First-principles data

When the (100) surface plane of LaNi2P2 (space group I4/mmm, #139) (8.0 Å thick film) is calculated with DFT-LDA, the DOS within ~0.2 eV of E_F is 0.651 states/eV per atom.